## iPrOH adsorbed on bare Ru(0001), coverage 0.99 per nm², intact
vdW-DF2 results
remark: the same calculation in r2SCAN+rVV10 missed its lab check
binding energy to the surface (negative if bound): -0.68 eV

## NiAl(110) + 26.0 F/nm² (adsorbed on the bare surface), 0.92 nm² cell
r2SCAN+rVV10 results
remark: a rebuilt layer, which a real surface needn't reach
broken back-bond count per simulation cell: 56